Simulation summary

ScTi3N4 in Pm-3m | PET-OMat-S (machine-learned potential) | bulk modulus B 249 GPa
TiWRu3Ni3 in Pmm2 | PET-OMat-S (machine-learned potential) | bulk modulus B 239 GPa
rock-salt LaAs in Fm-3m | SevenNet-0 (machine-learned potential) | bulk modulus B 63 GPa; vs expt.: bulk modulus 92 GPa
BaTaO3 in Pm-3m | revPBE | bulk modulus B 166 GPa
SiGe in I-4m2 | MACE-MPA-0 (machine-learned potential) | bulk modulus B 79 GPa
Ti3InN4 in Pm-3m | GFN1-xTB (tight binding) | bulk modulus B 232 GPa
HfZrAs2P2 in Pm | PET-MAD-S 1.6 (machine-learned potential) | bulk modulus B 114 GPa
Ag3Cu3In2 in Pm | PET-OMAD-S (machine-learned potential) | bulk modulus B 105 GPa
HfPtSi in F-43m | LAK | bulk modulus B 168 GPa
Al3P2As in I-4m2 | GFN1-xTB (tight binding) | bulk modulus B 69 GPa
gold in Fm-3m | DFT-PBEsol | bulk modulus B 176 GPa; vs expt.: bulk modulus 171 GPa (fcc, 298 K, from elastic constants)
Zn10SSe8Te in Cm | PET-MAD-S 1.6 (machine-learned potential) | bulk modulus B 60 GPa
zirconium silicate in F-43m | rigid-ion Morse (force field) | bulk modulus B 106 GPa; vs expt.: ZrSiO4 (phase not stated): bulk modulus 228 GPa
wurtzite mercury telluride in P6_3mc | DFT (LDA) | bulk modulus B 47 GPa; vs expt.: HgTe (zincblende, F-43m): bulk modulus 42.3 GPa
KSrFe4As4 in C2/m | SevenNet-0 (machine-learned potential) | bulk modulus B 55 GPa
NdSH in P4/nmm | DFT-PBE | bulk modulus B 73 GPa
Ba in Im-3m | DFT-PBE | bulk modulus B 9 GPa; vs expt.: bulk modulus 9.81 GPa
Ge2ScSbTe5 in R3m | rev-vdW-DF2 | bulk modulus B 31 GPa
B2 HfRu in Pm-3m | revPBE | bulk modulus B 195 GPa
Pb2MgSe3 in P-3m1 | DFT-PBE | bulk modulus B 51 GPa
PbCdS2 in P4/mmm, with the lattice vectors of SnCdS2 | DFT-PBEsol | bulk modulus B 85 GPa
Al2InGa3N3P3 in P31m | MACE-MPA-0 (machine-learned potential) | bulk modulus B 88 GPa
Ba2HgO3 in C2/c | MACE-MPA-0 (machine-learned potential) | bulk modulus B 54 GPa
Ir2Ni6GeSi7 in Pm | SevenNet-l3i5 (machine-learned potential) | bulk modulus B 179 GPa